DFT results

With r²SCAN, we obtain for a (110) surface slab of Sr1 Tl1 (ca. 8 Å thick, outermost strontium exchanged for barium) (remark: doubtful) a D(E) averaged from about 0.2 eV below to about 0.2 eV above E$_{F}$ of 0.475 states/eV per atom.
With LDA, we obtain for the (11$\bar{2}$0) surface of rhombohedral N2 Sc1 Zr1 (No. 166) (t$_{film}$ = 11.2 Å) (remark: doubtful) a D(E) averaged from about 0.2 eV below to about 0.2 eV above E$_{F}$ of 0.321 states/eV per atom.
With optB88-vdW, we obtain for the (0 0 1) surface of orthorhombic In2 Ir1 O6 (No. 58) (t$_{film}$ = 13.1 Å) a D(E) averaged from about 0.2 eV below to about 0.2 eV above E$_{F}$ of 0.541 states/eV per atom.
With r²SCAN+SOC, we obtain for the (1 0 0) surface of tetragonal Ge2 Pt1 Zr2 (No. 127) (t$_{film}$ = 13.1 Å) a D(E) averaged from about 0.2 eV below to about 0.2 eV above E$_{F}$ of 0.475 states/eV per atom.